DFT results

clean (110) facet of Mo, reaction MoO2Br2 → MoO2Br* + Br* at a full inhibitor layer of acetic acid (bound by AcOH → C2H3O* + O* + ½ H2; 3.9 per nm²), supercell area of 1.54 nm²
functional: r2SCAN+rVV10
remark: not checked against measurements
reaction energy before product desorption, relative to the separated reactants: -2.26 eV

clean (0001) facet of Ru, reaction [C5H14NSi]* + HfCp2Cl2 → Cl* + [C5H14NSi]Hf(C5H5)2Cl* (HfCp2Cl2 = dichlorobis(cyclopentadienyl)hafnium) at a full inhibitor layer of (dimethylamino)trimethylsilane (bound by SiMe3(NMe2) → SiC5H14N* + ½ H2; 1.9 per nm²), supercell area of 1.57 nm²
functional: optB88-vdW//r2SCAN+rVV10
remark: not checked against measurements
reaction energy before product desorption, relative to the separated reactants: -0.09 eV